Simulation summary

Calculations on the etch step (*Ge)2GeBr2 + HF(g) → (*Ge)GeBr2F + *GeH (HF breaking the Ge-Ge back bond; once the site has reacted with 1 Br2) on Ge(111) with one Br bonded to every outermost Ge atom (A = 1.25 nm² per surface cell) with r2SCAN+rVV10 (remark: an adsorbed atom starts beneath the surface; includes the strain of a crowded layer; other bonds change too; the saddle covers only a later part of the step) yield a r(Ge-F) at the TS, bond formed of 1.99 Å, a r(Ge-H) at the TS, bond formed of 1.66 Å, a fluorine-hydrogen distance in the transition-state geometry, for the bond that breaks of 1.38 Å, a Ge-Ge distance at the transition state, a bond that the reaction breaks of 4.83 Å and a minimum possible magnitude of the TS imaginary frequency of 759 cm^-1.